DFT results

AgAsIn2Te2 (space group No. 119) | r²SCAN | volume 32.1 Å³ per atom
CaPt6B2 (space group P6/mmm), (10-11) surface, 7.2 Å film | PBEsol | density of states within about 0.2 eV of the Fermi level 0.631 states/eV per atom